According to HISS, ScNi$_4$As$_2$ (No. 136) has an electronic DOS in a window of about ±0.4 eV centered on the Fermi energy of 0.456 states/eV per atom. According to HSE06, Ag$_2$Nb$_3$Se$_6$Te (010) (No. 38) (15.2 Å thick layer) (remark: doubtful: it includes the strain energy of another functional's geometry) has a specific surface energy of 0.78 J/m².